Simulation summary

compound & space group & functional & remark & magnetic moment [μ_B/atom] \\
\hline
CsCo$_{24}$Ge$_{26}$ & P$\bar{6}$2m & r2SCAN & - & 0.00 \\
Zr16N17 & P-3m1 & r2SCAN & - & 0.00 \\
marcasite-type CoSe$_2$ & - & r2SCAN & - & 0.33 \\
AuCu3Te2 & I4_132, #214 & r2SCAN+rVV10 & - & 0.00 \\
AcRhSi$_3$ & I4mm & PBEsol & - & 0.00 \\
ZrTcC2 & Pnma & PBE0 & - & 0.00 \\
Sn$_4$SbTe$_2$ & R3m & r2SCAN & - & 0.00 \\
In2(TeO3)3 & P63/m & PBEsol & - & 0.00 \\
Dy5Cr(BO3)6 & P-3 & r2SCAN & 4f moments left out; the magnetic order is undecided & 0.10 \\
In & I-43d & r2SCAN+rVV10 & - & 0.00 \\
Rh$_3$Sn$_4$Sb$_3$O$_{20}$ & Cmm2 & LDA & - & 0.00 \\
Y$_7$Cu$_{16}$WO$_{32}$ & P1 & r2SCAN+U & the magnetic order is undecided & 0.12 \\